formula; symmetry; system; functional; volume per atom [Å^3/atom]
Hg5MgS4Te2; P3m1; -; HSE06; 28
La2Mn2O3Se2; #139; -; PBEsol; 17
ordered CdSe0.2Te0.8; #160; (0001) in-plane biaxial strain of -1%; HSE06; 34
Sc2YAl2N5; #160; -; r2SCAN+D3(BJ); 11
ordered Cd0.75Zn0.25Se; #121; -; r²SCAN; 27
Al2GeSe; #122; (001) in-plane biaxial strain of +2%; LDA; 24
Ti2VSi2Ge; #65; -; r²SCAN; 14
Li2NaInCl6; #146; (10-10) in-plane biaxial strain of -0.8%; HSE06; 22
Rh2Ni2Mg3In; #69; (100) in-plane biaxial strain of -3%; HSE03; 14
InAlS2; C2/m; -; r²SCAN; 26
ordered Hf0.2Zr0.8; #71; (010) in-plane biaxial strain of -2%; PBEsol; 21
BaPbSO6; #149; -; PBEsol; 15